First-principles data

According to HSE06 on r2SCAN geometries, an O atom (neighbours In at 2.07 Å (which has 5 O), Zn at 2.08 Å (4 O), In at 2.12 Å (5 O); 2.0 Å from the defect) at an O vacancy with one H 3.5 Å away (charge -1; as H on metal; the missing O was bonded to 3 In and 1 Zn; the metals nearest to the vacant site are Zn at 1.5 Å, Zn at 1.7 Å, Zn at 1.8 Å, Zn at 2.4 Å and Zn at 3.2 Å) in InGaZnO₄ in the amorphous state (remark: such values missed their lab check; a learned potential made the glass; metals trap two of the electrons, and in HSE06 such forms are almost never as stable as charge +1; includes a lasting rearrangement of the glass; the sign means little, as η is near 1) has a ¹⁷O quadrupole coupling constant (C_Q) of -2.46 MHz and an EFG asymmetry parameter η of 0.92.